DFT results

* polar o-HfO2 with 6.25% of the cations replaced by Ag and 4.69% of the O sites left vacant as compensation, unstressed, one Hf30Ag2O61 SQS, uniform polarization inversion, polar → tetragonal → reversed polar: r²SCAN (remark: not checked against measurements; the tetragonal structure is no minimum here, so the path may pass by others) transition-state energy for polarization switching, relative to the initial polar state 31.8 meV per formula unit, E_reversed − E_initial (dopants fixed in place) 12.5 meV per formula unit, Psp (half the switching charge along c) 38.4 μC cm⁻²
* wurtzite AlN:Ca (6.25% of cation sites) with compensating N vacancies (2.08% of N sites), zero pressure, single Al45Ca3N47 SQS realization, lowest switching path found with all atoms free to move independently, 48 f.u.: GGA-PBEsol (remark: not checked against measurements) transition-state energy for polarization switching, relative to the initial polar state 72.7 meV per formula unit
* Hf0.5Zr0.5O2, polar orthorhombic Pca21 structure, O sublattice 3.12% vacant with no charge compensation, +2% biaxially strained (111) film, disorder represented by a single Hf16Zr16O62 SQS, concerted polarization flip via Pbcm as the oxygens pass between cations from one side of their plane to the other: HSE06 on r²SCAN+rVV10 geometries (remark: not checked against measurements) transition-state energy for polarization switching, relative to the initial polar state 183.1 meV per formula unit
* wurtzite AlN with Ca on 16.7% of the cation sites and Hf on 16.7% of the cation sites, (0001) film at -3% biaxial strain, one quasi-random Al32Ca8Hf8N48 cell, lowest unconstrained path found for polarization reversal in 48 formula units: r²SCAN+rVV10 (remark: not checked against measurements) transition-state energy for polarization switching, relative to the initial polar state 60.2 meV per formula unit
* wz-GaN:Ca,Si with 16.7% Ca and 16.7% Si as percentages of all cation sites, biaxially strained (+2%) (0001) film, single Ga32Ca8Si8N48 SQS, coherent polarization reversal through the layered hexagonal phase: DFT-LDA (remark: not checked against measurements) transition-state energy for polarization switching, relative to the initial polar state 407.3 meV per formula unit, E_reversed − E_initial (dopants fixed in place) 1.4 meV per formula unit, Psp (half the switching charge along c) 121.5 μC cm⁻²
* polar o-HfO2 with 6.25% of the cations replaced by Sc and 1.56% of the O sites left vacant as compensation, biaxially strained (0%) (001) film, single Hf30Sc2O63 SQS, coherent polarization reversal through the tetragonal structure: r²SCAN (remark: not checked against measurements) transition-state energy for polarization switching, relative to the initial polar state 70.8 meV per formula unit, E_reversed − E_initial (dopants fixed in place) 6.0 meV per formula unit, Psp (half the switching charge along c) 48.7 μC cm⁻²
* wurtzite GaN with In on 8.33% of the cation sites, (0001) film at +2% biaxial strain, one quasi-random Ga44In4N48 cell, lowest unconstrained path found for polarization reversal in 48 formula units: r²SCAN (remark: not checked against measurements) transition-state energy for polarization switching, relative to the initial polar state 101.3 meV per formula unit
* polar orthorhombic (Pca21) ZrO2 with Ce on 6.25% of the cation sites, (111) film at +1% biaxial strain, one quasi-random Zr30Ce2O64 cell, uniform polarization reversal through the tetragonal structure: DFT-LDA (remark: not checked against measurements) transition-state energy for polarization switching, relative to the initial polar state 24.2 meV per formula unit, E_reversed − E_initial (dopants fixed in place) -0.1 meV per formula unit, Psp (half the switching charge along c) 50.8 μC cm⁻²